Simulation summary

crystal, symmetry, case, method, largest V–ligand distance in the first coordination shell [angstrom], volumetric strain [%]
tantalum vanadium oxide (TaVO₅), Pm, 15 GPa, PBE, 1.684, -14.27